Computed values

K₂In₂SiGe₃O₁₂ (space group P1, #1) by r2SCAN+D3(BJ) (remark: doubtful: it includes the strain energy of another functional's geometry) -> alloy formation enthalpy from the C2/c parent compounds KInGe₂O₆ and KInSi₂O₆ 2.614 meV atom⁻¹
Hf₂SnPtSe₈ (space group P2/m, #10) by vdW-DF -> formation enthalpy -0.82 eV/atom
Y₂CuPd (space group Fm3̄m, #225) by PET-MAD-S 1.6 (machine-learned potential) -> bulk modulus B0 78 GPa
NaLiSeO4 (space group I-4) by DFT (LDA) (remark: doubtful: it relaxed to a cell whose proportions differ from the given one's by over 8%) -> bulk modulus B0 36 GPa
TiRhCu₄ (space group F4̄3m, #216) by DFT (LDA) -> average DOS within approximately ±0.2 eV of the Fermi level 0.720 states/eV per atom
PtPdNi₄ (space group F4̄3m, #216), on the lattice of MnPdNi4 by WC -> net spin moment 0.49 μB/atom
In5P4Sb (space group Cm), +3% uniaxial strain along [100] by DFT (PBEsol) (remark: without LO-TO splitting) -> top zone-centre optical mode 315 cm⁻¹
CaSbO₂Cl (space group P2₁/m, #11) by r2SCAN+D3(BJ) -> atomic volume 18.7 A^3/atom